Relaxed structures from a DFT study of the W vacancy on Si-terminated C11b WSi2(101)

They can include metastable forms and reference structures, such as a clean host or a free molecule. Learned potentials proposed many of the starting structures, and made any amorphous part.

A slab (Si105W44), relaxed in r2SCAN with the first 60 atoms held:
149
Lattice="8.0285 -12.6579 0 8.0285 12.6579 0 0 0 24" pbc="T T F"
Si 4.817 -6.575 6.5
Si 8.028 -6.575 6.5
Si 11.24 -6.575 6.5
Si 3.211 -2.356 6.5
Si 6.423 -2.356 6.5
Si 9.634 -2.356 6.5
Si 12.846 -2.356 6.5
Si 1.606 1.864 6.5
Si 4.817 1.864 6.5
Si 8.028 1.863 6.5
Si 11.24 1.863 6.5
Si 14.451 1.864 6.5
Si 6.423 6.083 6.5
Si 9.634 6.083 6.5
Si 8.028 10.302 6.5
Si 8.028 -12.63 7.481
Si 6.423 -8.411 7.481
Si 9.634 -8.411 7.481
Si 4.817 -4.191 7.481
Si 8.028 -4.192 7.481
Si 11.24 -4.192 7.481
Si 3.211 0.028 7.481
Si 6.423 0.028 7.481
Si 9.634 0.028 7.481
Si 12.846 0.028 7.481
Si 4.817 4.247 7.481
Si 8.028 4.247 7.481
Si 11.24 4.247 7.481
Si 6.423 8.466 7.481
Si 9.634 8.466 7.481
W 8.028 -10.214 8.475
W 6.423 -5.994 8.475
W 9.634 -5.994 8.475
W 1.606 -1.775 8.475
W 4.817 -1.775 8.475
W 8.028 -1.775 8.475
W 11.24 -1.775 8.475
W 14.451 -1.775 8.475
W 3.211 2.444 8.475
W 6.423 2.444 8.475
W 9.634 2.444 8.475
W 12.846 2.444 8.475
W 4.817 6.664 8.475
W 8.028 6.664 8.475
W 11.24 6.664 8.475
Si 8.028 -7.797 9.47
Si 3.211 -3.578 9.47
Si 6.423 -3.578 9.47
Si 9.634 -3.578 9.47
Si 12.846 -3.578 9.47
Si 1.606 0.641 9.47
Si 4.817 0.641 9.47
Si 8.028 0.641 9.47
Si 11.24 0.641 9.47
Si 14.451 0.641 9.47
Si 3.211 4.861 9.47
Si 6.423 4.861 9.47
Si 9.634 4.861 9.47
Si 12.846 4.861 9.47
Si 8.028 9.08 9.47
Si 4.826 -5.394 10.446
Si 3.213 -1.169 10.447
Si 6.423 -1.171 10.44
Si 9.634 -1.168 10.439
Si 12.846 -1.171 10.44
Si 8.028 3.051 10.438
Si 11.24 3.051 10.438
Si 6.414 7.264 10.446
Si 9.634 7.272 10.441
Si 8.027 11.489 10.447
Si 6.449 -9.598 10.457
Si 9.634 -9.597 10.454
Si 8.027 -5.389 10.45
Si 11.242 -5.389 10.45
Si 4.791 3.06 10.457
W 8.044 -11.419 11.449
W 6.417 -7.194 11.421
W 9.634 -7.186 11.426
W 4.815 -2.983 11.437
W 8.027 -2.976 11.429
W 11.241 -2.976 11.429
W 3.196 1.239 11.448
W 6.426 1.236 11.426
W 9.634 1.236 11.43
W 12.842 1.236 11.426
W 4.823 5.464 11.421
W 8.038 5.457 11.434
W 11.23 5.457 11.434
W 6.425 9.675 11.437
W 9.634 9.681 11.44
Si 3.211 -4.787 12.447
Si 4.816 -0.575 12.447
Si 8.025 -0.567 12.447
Si 11.244 -0.567 12.447
Si 14.453 -0.575 12.447
Si 6.416 3.666 12.434
Si 9.634 3.654 12.442
Si 12.853 3.666 12.435
Si 8.029 7.871 12.448
Si 6.448 -4.806 12.456
Si 9.634 -4.783 12.451
Si 12.82 -4.806 12.456
Si 1.606 -0.558 12.463
Si 8.128 -8.973 12.57
Si 3.112 3.685 12.57
Si 4.833 1.857 13.336
Si 14.435 1.856 13.337
Si 4.821 -6.591 13.445
Si 9.634 -2.364 13.445
Si 8.024 1.838 13.442
Si 11.245 1.838 13.442
Si 6.419 6.067 13.445
Si 8.151 -6.686 13.544
Si 11.116 -6.687 13.546
Si 3.215 -2.375 13.469
Si 6.421 -2.376 13.453
Si 12.847 -2.376 13.453
Si 1.606 1.85 13.489
Si 9.634 6.066 13.464
Si 8.025 10.284 13.469
W 6.397 -8.379 14.338
W 4.82 -4.151 14.34
W 8.035 -4.13 14.344
W 11.234 -4.13 14.344
W 9.634 0.074 14.334
W 4.844 4.279 14.338
W 8.022 4.283 14.338
W 11.246 4.283 14.337
W 6.42 8.507 14.34
W 9.634 8.509 14.341
W 7.999 -12.586 14.359
W 3.242 0.071 14.358
W 6.411 0.07 14.353
W 12.857 0.07 14.353
Si 6.435 -5.933 15.253
Si 1.606 -1.697 15.293
Si 4.83 -1.731 15.3
Si 8.023 -1.684 15.285
Si 11.246 -1.684 15.285
Si 14.438 -1.73 15.3
Si 6.502 2.498 15.318
Si 9.634 2.514 15.286
Si 12.767 2.498 15.317
Si 4.805 6.725 15.252
Si 8.017 6.733 15.287
Si 11.251 6.733 15.288
Si 9.634 -5.76 15.362
Si 7.386 -10.398 15.465
Si 3.858 2.257 15.466

A slab (Si105W44), relaxed in r2SCAN with the first 60 atoms held:
149
Lattice="8.0285 -12.6579 0 8.0285 12.6579 0 0 0 24" pbc="T T F"
Si 4.817 -6.575 6.5
Si 8.028 -6.575 6.5
Si 11.24 -6.575 6.5
Si 3.211 -2.356 6.5
Si 6.423 -2.356 6.5
Si 9.634 -2.356 6.5
Si 12.846 -2.356 6.5
Si 1.606 1.864 6.5
Si 4.817 1.864 6.5
Si 8.028 1.863 6.5
Si 11.24 1.863 6.5
Si 14.451 1.864 6.5
Si 6.423 6.083 6.5
Si 9.634 6.083 6.5
Si 8.028 10.302 6.5
Si 8.028 -12.63 7.481
Si 6.423 -8.411 7.481
Si 9.634 -8.411 7.481
Si 4.817 -4.191 7.481
Si 8.028 -4.192 7.481
Si 11.24 -4.192 7.481
Si 3.211 0.028 7.481
Si 6.423 0.028 7.481
Si 9.634 0.028 7.481
Si 12.846 0.028 7.481
Si 4.817 4.247 7.481
Si 8.028 4.247 7.481
Si 11.24 4.247 7.481
Si 6.423 8.466 7.481
Si 9.634 8.466 7.481
W 8.028 -10.214 8.475
W 6.423 -5.994 8.475
W 9.634 -5.994 8.475
W 1.606 -1.775 8.475
W 4.817 -1.775 8.475
W 8.028 -1.775 8.475
W 11.24 -1.775 8.475
W 14.451 -1.775 8.475
W 3.211 2.444 8.475
W 6.423 2.444 8.475
W 9.634 2.444 8.475
W 12.846 2.444 8.475
W 4.817 6.664 8.475
W 8.028 6.664 8.475
W 11.24 6.664 8.475
Si 8.028 -7.797 9.47
Si 3.211 -3.578 9.47
Si 6.423 -3.578 9.47
Si 9.634 -3.578 9.47
Si 12.846 -3.578 9.47
Si 1.606 0.641 9.47
Si 4.817 0.641 9.47
Si 8.028 0.641 9.47
Si 11.24 0.641 9.47
Si 14.451 0.641 9.47
Si 3.211 4.861 9.47
Si 6.423 4.861 9.47
Si 9.634 4.861 9.47
Si 12.846 4.861 9.47
Si 8.028 9.08 9.47
Si 6.427 -9.611 10.443
Si 4.822 -5.391 10.436
Si 8.028 -5.386 10.443
Si 11.24 -5.385 10.44
Si 3.211 -1.159 10.437
Si 9.634 -1.17 10.442
Si 12.846 -1.17 10.442
Si 8.024 3.047 10.443
Si 11.24 3.047 10.441
Si 6.423 7.271 10.443
Si 9.63 7.267 10.436
Si 9.633 -9.61 10.456
Si 6.417 -1.165 10.454
Si 4.819 3.048 10.456
Si 8.034 11.493 10.454
W 8.022 -11.416 11.423
W 6.423 -7.201 11.434
W 9.634 -7.194 11.429
W 4.81 -2.973 11.434
W 8.025 -2.979 11.435
W 11.24 -2.981 11.433
W 3.211 1.239 11.446
W 6.429 1.242 11.422
W 9.641 1.235 11.435
W 12.838 1.235 11.435
W 4.817 5.464 11.429
W 8.028 5.457 11.434
W 11.24 5.457 11.432
W 6.426 9.678 11.435
W 9.641 9.685 11.434
Si 3.211 -4.81 12.428
Si 6.425 -4.78 12.447
Si 9.629 -4.779 12.448
Si 12.85 -4.779 12.448
Si 8.016 -0.565 12.446
Si 11.24 -0.567 12.444
Si 14.464 -0.565 12.446
Si 9.633 3.651 12.444
Si 12.847 3.651 12.444
Si 8.026 7.878 12.447
Si 8.052 -9.022 12.458
Si 1.612 -0.524 12.467
Si 4.811 -0.524 12.467
Si 6.399 3.636 12.458
Si 3.212 3.667 12.453
Si 11.24 -6.574 13.442
Si 3.211 -2.447 13.364
Si 8.019 1.857 13.445
Si 14.461 1.857 13.445
Si 4.816 -6.588 13.457
Si 8.022 -6.585 13.457
Si 6.394 -2.363 13.505
Si 9.624 -2.371 13.461
Si 12.855 -2.371 13.461
Si 11.24 1.848 13.461
Si 6.429 6.072 13.457
Si 9.636 6.07 13.457
Si 8.057 10.295 13.505
Si 1.779 1.754 13.586
Si 4.642 1.753 13.588
W 8.023 -12.566 14.328
W 6.417 -8.359 14.333
W 9.638 -8.334 14.345
W 4.789 -4.15 14.313
W 8.011 -4.138 14.349
W 11.24 -4.138 14.338
W 6.429 0.092 14.328
W 9.627 0.078 14.334
W 12.853 0.077 14.334
W 4.813 4.324 14.345
W 8.034 4.299 14.333
W 11.24 4.293 14.333
W 6.44 8.519 14.349
W 9.662 8.508 14.313
Si 1.921 -1.433 15.132
Si 4.5 -1.431 15.132
Si 8.037 -10.145 15.249
Si 6.414 2.514 15.249
Si 6.414 -5.923 15.281
Si 9.633 -5.902 15.28
Si 8.03 -1.697 15.28
Si 11.24 -1.687 15.284
Si 14.449 -1.697 15.281
Si 9.624 2.526 15.282
Si 12.856 2.526 15.282
Si 8.037 6.735 15.281
Si 11.24 6.718 15.295
Si 4.818 6.756 15.28
Si 3.211 2.726 15.382

A slab (Si105W44), relaxed in r2SCAN with the first 60 atoms held:
149
Lattice="8.0285 -12.6579 0 8.0285 12.6579 0 0 0 24" pbc="T T F"
Si 4.817 -6.575 6.5
Si 8.028 -6.575 6.5
Si 11.24 -6.575 6.5
Si 3.211 -2.356 6.5
Si 6.423 -2.356 6.5
Si 9.634 -2.356 6.5
Si 12.846 -2.356 6.5
Si 1.606 1.864 6.5
Si 4.817 1.864 6.5
Si 8.028 1.863 6.5
Si 11.24 1.863 6.5
Si 14.451 1.864 6.5
Si 6.423 6.083 6.5
Si 9.634 6.083 6.5
Si 8.028 10.302 6.5
Si 8.028 -12.63 7.481
Si 6.423 -8.411 7.481
Si 9.634 -8.411 7.481
Si 4.817 -4.191 7.481
Si 8.028 -4.192 7.481
Si 11.24 -4.192 7.481
Si 3.211 0.028 7.481
Si 6.423 0.028 7.481
Si 9.634 0.028 7.481
Si 12.846 0.028 7.481
Si 4.817 4.247 7.481
Si 8.028 4.247 7.481
Si 11.24 4.247 7.481
Si 6.423 8.466 7.481
Si 9.634 8.466 7.481
W 8.028 -10.214 8.475
W 6.423 -5.994 8.475
W 9.634 -5.994 8.475
W 1.606 -1.775 8.475
W 4.817 -1.775 8.475
W 8.028 -1.775 8.475
W 11.24 -1.775 8.475
W 14.451 -1.775 8.475
W 3.211 2.444 8.475
W 6.423 2.444 8.475
W 9.634 2.444 8.475
W 12.846 2.444 8.475
W 4.817 6.664 8.475
W 8.028 6.664 8.475
W 11.24 6.664 8.475
Si 8.028 -7.797 9.47
Si 3.211 -3.578 9.47
Si 6.423 -3.578 9.47
Si 9.634 -3.578 9.47
Si 12.846 -3.578 9.47
Si 1.606 0.641 9.47
Si 4.817 0.641 9.47
Si 8.028 0.641 9.47
Si 11.24 0.641 9.47
Si 14.451 0.641 9.47
Si 3.211 4.861 9.47
Si 6.423 4.861 9.47
Si 9.634 4.861 9.47
Si 12.846 4.861 9.47
Si 8.028 9.08 9.47
Si 6.424 -9.608 10.447
Si 9.632 -9.607 10.444
Si 4.819 -5.391 10.439
Si 8.029 -5.391 10.444
Si 3.205 -1.172 10.442
Si 6.421 -1.168 10.435
Si 9.639 -1.175 10.443
Si 12.846 -1.155 10.434
Si 11.244 3.048 10.441
Si 4.813 3.052 10.443
Si 8.03 3.053 10.441
Si 8.03 11.497 10.444
Si 11.27 -5.378 10.458
Si 6.427 7.279 10.455
Si 9.605 7.277 10.46
W 8.028 -11.416 11.439
W 6.424 -7.206 11.436
W 9.638 -7.196 11.444
W 4.821 -2.984 11.432
W 8.021 -2.983 11.43
W 11.226 -2.969 11.43
W 3.213 1.243 11.437
W 6.416 1.24 11.433
W 9.631 1.243 11.43
W 12.845 1.243 11.44
W 4.832 5.462 11.449
W 11.242 5.454 11.435
W 6.431 9.69 11.422
W 9.644 9.689 11.422
W 8.011 5.455 11.45
Si 3.206 -4.77 12.43
Si 1.605 -0.569 12.446
Si 4.817 -0.567 12.437
Si 8.019 -0.565 12.43
Si 11.235 -0.55 12.446
Si 9.633 3.643 12.447
Si 8.033 -9.008 12.463
Si 6.43 -4.792 12.452
Si 9.641 -4.767 12.451
Si 14.466 -0.57 12.494
Si 3.214 3.647 12.45
Si 12.842 3.647 12.461
Si 6.417 3.661 12.455
Si 12.991 -4.767 12.602
Si 7.893 7.914 12.628
Si 11.258 -6.541 13.312
Si 12.847 -2.352 13.259
Si 9.631 6.095 13.304
Si 4.806 -6.612 13.438
Si 3.206 -2.373 13.446
Si 6.411 -2.378 13.444
Si 9.632 -2.388 13.434
Si 8.047 10.273 13.424
Si 8.035 -6.608 13.453
Si 1.6 1.841 13.468
Si 4.816 1.846 13.469
Si 11.25 1.837 13.461
Si 14.443 1.832 13.48
Si 7.998 1.855 13.453
Si 6.423 6.055 13.511
W 8.059 -12.571 14.326
W 4.805 -4.164 14.337
W 8.033 -4.161 14.346
W 12.823 0.014 14.35
W 3.221 0.061 14.343
W 6.417 0.06 14.343
W 9.597 0.085 14.323
W 9.674 8.499 14.345
W 6.42 -8.377 14.351
W 9.669 -8.356 14.371
W 11.279 -4.117 14.403
W 4.781 4.261 14.359
W 8.058 4.266 14.356
W 11.216 4.283 14.379
Si 8.04 -10.145 15.295
Si 6.402 -5.937 15.291
Si 1.639 -1.739 15.269
Si 4.811 -1.72 15.294
Si 7.976 -1.726 15.298
Si 3.207 2.463 15.319
Si 6.42 2.509 15.306
Si 9.62 2.462 15.29
Si 12.83 2.504 15.298
Si 9.504 -5.913 15.359
Si 10.915 -1.615 15.411
Si 11.384 6.717 15.36
Si 8.919 6.327 15.537
Si 11.906 -6.381 15.574
Si 13.086 -2.346 15.579

A slab (Si105W44), relaxed in r2SCAN with the first 60 atoms held:
149
Lattice="8.0285 -12.6579 0 8.0285 12.6579 0 0 0 24" pbc="T T F"
Si 4.817 -6.575 6.5
Si 8.028 -6.575 6.5
Si 11.24 -6.575 6.5
Si 3.211 -2.356 6.5
Si 6.423 -2.356 6.5
Si 9.634 -2.356 6.5
Si 12.846 -2.356 6.5
Si 1.606 1.864 6.5
Si 4.817 1.864 6.5
Si 8.028 1.863 6.5
Si 11.24 1.863 6.5
Si 14.451 1.864 6.5
Si 6.423 6.083 6.5
Si 9.634 6.083 6.5
Si 8.028 10.302 6.5
Si 8.028 -12.63 7.481
Si 6.423 -8.411 7.481
Si 9.634 -8.411 7.481
Si 4.817 -4.191 7.481
Si 8.028 -4.192 7.481
Si 11.24 -4.192 7.481
Si 3.211 0.028 7.481
Si 6.423 0.028 7.481
Si 9.634 0.028 7.481
Si 12.846 0.028 7.481
Si 4.817 4.247 7.481
Si 8.028 4.247 7.481
Si 11.24 4.247 7.481
Si 6.423 8.466 7.481
Si 9.634 8.466 7.481
W 8.028 -10.214 8.475
W 6.423 -5.994 8.475
W 9.634 -5.994 8.475
W 1.606 -1.775 8.475
W 4.817 -1.775 8.475
W 8.028 -1.775 8.475
W 11.24 -1.775 8.475
W 14.451 -1.775 8.475
W 3.211 2.444 8.475
W 6.423 2.444 8.475
W 9.634 2.444 8.475
W 12.846 2.444 8.475
W 4.817 6.664 8.475
W 8.028 6.664 8.475
W 11.24 6.664 8.475
Si 8.028 -7.797 9.47
Si 3.211 -3.578 9.47
Si 6.423 -3.578 9.47
Si 9.634 -3.578 9.47
Si 12.846 -3.578 9.47
Si 1.606 0.641 9.47
Si 4.817 0.641 9.47
Si 8.028 0.641 9.47
Si 11.24 0.641 9.47
Si 14.451 0.641 9.47
Si 3.211 4.861 9.47
Si 6.423 4.861 9.47
Si 9.634 4.861 9.47
Si 12.846 4.861 9.47
Si 8.028 9.08 9.47
Si 6.428 -9.602 10.443
Si 9.623 -9.613 10.447
Si 4.82 -5.386 10.443
Si 8.029 -5.387 10.445
Si 11.235 -5.391 10.442
Si 3.213 -1.17 10.439
Si 6.428 -1.173 10.442
Si 4.818 3.048 10.44
Si 8.03 3.041 10.442
Si 11.238 3.058 10.435
Si 6.422 7.271 10.438
Si 9.633 7.271 10.437
Si 9.659 -1.168 10.473
Si 12.856 -1.156 10.453
Si 7.997 11.5 10.459
W 8.034 -11.411 11.421
W 6.427 -7.193 11.432
W 9.631 -7.205 11.433
W 4.816 -2.983 11.432
W 8.04 -2.977 11.444
W 11.255 -2.974 11.447
W 3.217 1.234 11.435
W 6.419 1.235 11.432
W 9.638 1.244 11.44
W 12.848 1.26 11.428
W 4.821 5.453 11.432
W 8.02 5.462 11.43
W 11.234 5.47 11.424
W 6.4 9.674 11.442
W 9.634 9.676 11.433
Si 9.638 -4.789 12.447
Si 12.832 -4.79 12.431
Si 4.827 -0.572 12.444
Si 8.035 -0.572 12.44
Si 1.599 -0.549 12.431
Si 3.209 3.651 12.446
Si 6.418 3.651 12.441
Si 9.622 3.661 12.429
Si 12.86 3.673 12.443
Si 8.013 7.87 12.442
Si 8.011 -9.019 12.456
Si 3.206 -4.78 12.455
Si 6.432 -4.782 12.453
Si 11.318 -0.553 12.54
Si 14.289 -0.529 12.644
Si 8.008 10.332 13.283
Si 4.827 -6.579 13.449
Si 3.21 -2.385 13.44
Si 1.601 1.841 13.446
Si 11.292 1.889 13.372
Si 9.615 6.095 13.441
Si 8.024 -6.606 13.469
Si 11.237 -6.599 13.462
Si 6.444 -2.384 13.46
Si 9.699 -2.363 13.528
Si 12.843 -2.386 13.479
Si 4.82 1.844 13.452
Si 8.039 1.843 13.459
Si 14.434 1.805 13.457
Si 6.417 6.062 13.459
W 9.626 -8.386 14.344
W 4.823 -4.151 14.341
W 11.252 -4.243 14.31
W 0.041 0.057 14.338
W 3.212 0.06 14.334
W 6.422 0.068 14.34
W 4.819 4.28 14.343
W 8.026 4.296 14.336
W 11.22 4.341 14.296
W 6.399 -8.399 14.366
W 8.045 -4.156 14.359
W 9.637 0.117 14.35
W 6.44 8.482 14.358
W 9.59 8.526 14.363
Si 8.056 -10.187 15.29
Si 9.63 -5.954 15.289
Si 6.426 -5.926 15.301
Si 4.838 -1.71 15.293
Si 8.026 -1.704 15.276
Si 3.208 2.506 15.285
Si 6.41 2.509 15.295
Si 9.63 2.591 15.272
Si 4.843 6.698 15.315
Si 8.024 6.68 15.309
Si 11.211 6.764 15.281
Si 1.784 -1.706 15.368
Si 7.418 10.487 15.549
Si 12.766 2.856 15.552
Si 11.538 0.843 15.664

A slab (Si105W44), relaxed in r2SCAN with the first 60 atoms held:
149
Lattice="8.0285 -12.6579 0 8.0285 12.6579 0 0 0 24" pbc="T T F"
Si 4.817 -6.575 6.5
Si 8.028 -6.575 6.5
Si 11.24 -6.575 6.5
Si 3.211 -2.356 6.5
Si 6.423 -2.356 6.5
Si 9.634 -2.356 6.5
Si 12.846 -2.356 6.5
Si 1.606 1.864 6.5
Si 4.817 1.864 6.5
Si 8.028 1.863 6.5
Si 11.24 1.863 6.5
Si 14.451 1.864 6.5
Si 6.423 6.083 6.5
Si 9.634 6.083 6.5
Si 8.028 10.302 6.5
Si 8.028 -12.63 7.481
Si 6.423 -8.411 7.481
Si 9.634 -8.411 7.481
Si 4.817 -4.191 7.481
Si 8.028 -4.192 7.481
Si 11.24 -4.192 7.481
Si 3.211 0.028 7.481
Si 6.423 0.028 7.481
Si 9.634 0.028 7.481
Si 12.846 0.028 7.481
Si 4.817 4.247 7.481
Si 8.028 4.247 7.481
Si 11.24 4.247 7.481
Si 6.423 8.466 7.481
Si 9.634 8.466 7.481
W 8.028 -10.214 8.475
W 6.423 -5.994 8.475
W 9.634 -5.994 8.475
W 1.606 -1.775 8.475
W 4.817 -1.775 8.475
W 8.028 -1.775 8.475
W 11.24 -1.775 8.475
W 14.451 -1.775 8.475
W 3.211 2.444 8.475
W 6.423 2.444 8.475
W 9.634 2.444 8.475
W 12.846 2.444 8.475
W 4.817 6.664 8.475
W 8.028 6.664 8.475
W 11.24 6.664 8.475
Si 8.028 -7.797 9.47
Si 3.211 -3.578 9.47
Si 6.423 -3.578 9.47
Si 9.634 -3.578 9.47
Si 12.846 -3.578 9.47
Si 1.606 0.641 9.47
Si 4.817 0.641 9.47
Si 8.028 0.641 9.47
Si 11.24 0.641 9.47
Si 14.451 0.641 9.47
Si 3.211 4.861 9.47
Si 6.423 4.861 9.47
Si 9.634 4.861 9.47
Si 12.846 4.861 9.47
Si 8.028 9.08 9.47
Si 9.64 -9.607 10.446
Si 4.823 -5.387 10.437
Si 8.024 -5.389 10.44
Si 11.223 -5.395 10.417
Si 3.206 -1.165 10.443
Si 6.429 -1.167 10.44
Si 9.639 -1.17 10.439
Si 4.809 3.036 10.45
Si 11.251 3.048 10.447
Si 8.027 3.051 10.45
Si 6.416 7.266 10.446
Si 9.633 7.283 10.431
Si 8.026 11.497 10.439
Si 6.424 -9.609 10.456
Si 12.865 -1.161 10.461
W 8.042 -11.404 11.434
W 6.416 -7.195 11.431
W 9.631 -7.199 11.427
W 4.821 -2.979 11.437
W 8.038 -2.982 11.424
W 11.256 -2.982 11.443
W 3.211 1.234 11.442
W 6.437 1.238 11.434
W 9.645 1.243 11.443
W 12.851 1.231 11.44
W 6.411 9.664 11.404
W 9.625 9.7 11.441
W 4.827 5.448 11.452
W 7.991 5.498 11.49
W 11.229 5.47 11.453
Si 3.233 -4.765 12.449
Si 9.617 -4.777 12.438
Si 12.771 -4.798 12.357
Si 8.044 -0.567 12.443
Si 11.265 -0.57 12.44
Si 4.825 -0.549 12.444
Si 8.051 7.949 12.404
Si 8.029 -8.996 12.466
Si 6.426 -4.778 12.457
Si 1.512 -0.574 12.48
Si 3.186 3.61 12.469
Si 6.422 3.638 12.466
Si 12.871 3.632 12.474
Si 9.63 3.651 12.456
Si 14.591 -0.54 12.551
Si 11.229 -6.6 13.314
Si 3.194 -2.335 13.298
Si 9.616 6.129 13.316
Si 4.817 -6.595 13.428
Si 8.039 -6.596 13.427
Si 6.445 -2.375 13.425
Si 9.681 -2.388 13.464
Si 12.874 -2.357 13.516
Si 1.507 1.778 13.519
Si 4.801 1.824 13.469
Si 8.059 1.845 13.473
Si 11.261 1.852 13.453
Si 14.593 1.763 13.571
Si 6.369 6.003 13.574
W 7.475 10.029 13.822
W 8.036 -4.16 14.348
W 11.266 -4.194 14.339
W 9.677 0.049 14.346
W 6.45 0.066 14.334
W 12.82 0.084 14.31
W 9.638 8.557 14.343
W 9.651 -8.352 14.379
W 6.425 -8.346 14.352
W 4.804 -4.139 14.392
W 3.202 0.015 14.372
W 4.771 4.214 14.375
W 8.071 4.247 14.367
W 11.219 4.306 14.372
Si 5.813 8.249 14.551
Si 1.083 -1.223 14.917
Si 6.443 -5.931 15.297
Si 11.287 -1.753 15.313
Si 8.094 -1.725 15.292
Si 3.193 2.411 15.32
Si 6.426 2.491 15.295
Si 9.665 2.45 15.331
Si 12.847 2.503 15.273
Si 8.047 -9.963 15.368
Si 9.503 -5.922 15.364
Si 5.137 -1.679 15.406
Si 11.53 6.657 15.447
Si 11.874 -6.44 15.586
Si 9.199 6.171 15.616
Si 3.011 -2.504 15.707

A slab (Si105W44), relaxed in r2SCAN with the first 60 atoms held:
149
Lattice="8.0285 -12.6579 0 8.0285 12.6579 0 0 0 24" pbc="T T F"
Si 4.817 -6.575 6.5
Si 8.028 -6.575 6.5
Si 11.24 -6.575 6.5
Si 3.211 -2.356 6.5
Si 6.423 -2.356 6.5
Si 9.634 -2.356 6.5
Si 12.846 -2.356 6.5
Si 1.606 1.864 6.5
Si 4.817 1.864 6.5
Si 8.028 1.863 6.5
Si 11.24 1.863 6.5
Si 14.451 1.864 6.5
Si 6.423 6.083 6.5
Si 9.634 6.083 6.5
Si 8.028 10.302 6.5
Si 8.028 -12.63 7.481
Si 6.423 -8.411 7.481
Si 9.634 -8.411 7.481
Si 4.817 -4.191 7.481
Si 8.028 -4.192 7.481
Si 11.24 -4.192 7.481
Si 3.211 0.028 7.481
Si 6.423 0.028 7.481
Si 9.634 0.028 7.481
Si 12.846 0.028 7.481
Si 4.817 4.247 7.481
Si 8.028 4.247 7.481
Si 11.24 4.247 7.481
Si 6.423 8.466 7.481
Si 9.634 8.466 7.481
W 8.028 -10.214 8.475
W 6.423 -5.994 8.475
W 9.634 -5.994 8.475
W 1.606 -1.775 8.475
W 4.817 -1.775 8.475
W 8.028 -1.775 8.475
W 11.24 -1.775 8.475
W 14.451 -1.775 8.475
W 3.211 2.444 8.475
W 6.423 2.444 8.475
W 9.634 2.444 8.475
W 12.846 2.444 8.475
W 4.817 6.664 8.475
W 8.028 6.664 8.475
W 11.24 6.664 8.475
Si 8.028 -7.797 9.47
Si 3.211 -3.578 9.47
Si 6.423 -3.578 9.47
Si 9.634 -3.578 9.47
Si 12.846 -3.578 9.47
Si 1.606 0.641 9.47
Si 4.817 0.641 9.47
Si 8.028 0.641 9.47
Si 11.24 0.641 9.47
Si 14.451 0.641 9.47
Si 3.211 4.861 9.47
Si 6.423 4.861 9.47
Si 9.634 4.861 9.47
Si 12.846 4.861 9.47
Si 8.028 9.08 9.47
Si 6.423 -9.602 10.433
Si 9.644 -9.606 10.434
Si 4.816 -5.388 10.443
Si 8.028 -5.388 10.444
Si 11.238 -5.389 10.443
Si 3.217 -1.173 10.443
Si 6.421 -1.175 10.441
Si 9.63 -1.176 10.447
Si 12.836 -1.167 10.445
Si 4.816 3.048 10.443
Si 8.02 3.049 10.438
Si 11.238 3.05 10.438
Si 6.423 7.267 10.441
Si 9.635 7.268 10.441
Si 8.041 11.486 10.416
W 8.029 -11.412 11.418
W 6.42 -7.201 11.43
W 9.636 -7.2 11.429
W 4.813 -2.988 11.435
W 8.039 -2.982 11.445
W 3.213 1.234 11.433
W 6.421 1.232 11.435
W 9.632 1.246 11.424
W 4.824 5.456 11.436
W 8.023 5.461 11.435
W 11.238 5.458 11.433
W 9.632 9.675 11.437
W 11.265 -2.954 11.473
W 12.85 1.223 11.496
W 6.398 9.692 11.459
Si 8.052 -8.984 12.426
Si 12.831 -4.802 12.443
Si 4.813 -0.575 12.445
Si 8.026 -0.58 12.445
Si 11.162 -0.554 12.446
Si 14.524 -0.557 12.37
Si 6.416 3.652 12.447
Si 9.626 3.664 12.437
Si 3.206 -4.788 12.463
Si 6.425 -4.787 12.456
Si 9.634 -4.786 12.452
Si 1.611 -0.556 12.45
Si 3.21 3.648 12.451
Si 12.841 3.664 12.453
Si 8.02 7.859 12.46
Si 8.025 10.297 13.312
Si 8.019 1.851 13.446
Si 11.183 1.873 13.431
Si 14.546 1.924 13.386
Si 4.816 -6.594 13.457
Si 8.031 -6.599 13.468
Si 11.236 -6.607 13.472
Si 3.21 -2.394 13.454
Si 6.441 -2.39 13.456
Si 12.826 -2.42 13.53
Si 1.601 1.831 13.468
Si 4.821 1.841 13.458
Si 6.422 6.054 13.474
Si 9.63 6.068 13.465
Si 9.695 -2.37 13.576
Si 12.993 0.178 14.214
W 8.005 -12.605 14.327
W 6.423 -8.382 14.337
W 11.239 -4.255 14.325
W 4.82 -4.16 14.348
W 3.211 0.054 14.342
W 6.421 0.062 14.336
W 9.562 0.113 14.322
W 4.819 4.273 14.346
W 8.03 4.281 14.341
W 11.237 4.279 14.34
W 9.624 -8.395 14.352
W 8.037 -4.167 14.366
W 6.432 8.477 14.369
W 9.599 8.51 14.376
Si 8.055 -10.187 15.322
Si 9.623 -5.971 15.3
Si 6.425 -5.933 15.306
Si 4.854 -1.716 15.295
Si 8.008 -1.717 15.293
Si 3.213 2.495 15.297
Si 6.42 2.503 15.304
Si 9.603 2.488 15.32
Si 4.84 6.686 15.326
Si 8.026 6.665 15.33
Si 11.226 6.742 15.303
Si 1.776 -1.69 15.382
Si 12.839 2.753 15.449
Si 7.449 10.451 15.579
